Computed values

crystal  case  method  remark  mean energy of the second-lowest Ti d level in the conduction band above the valence band edge [eV]  E − EV at the bottom of the second-lowest Ti d conduction-band level [eV]  E_top(second-lowest Ti d level, in CB) − E_VBM [eV]  filling of the second-lowest titanium d level in the conduction band [%]  Ti weight of the second-lowest Ti d level in the CB [%]
3C-SiC (F-43m) with Ti on 6.25% of the Si sites (3.0×10²¹ cm⁻³)  periodic array of neutral dopants, at the undoped r2SCAN lattice, no spin-orbit coupling  TASK on r2SCAN geometries  not checked against measurements  4.80  4.52  5.10  0.0  48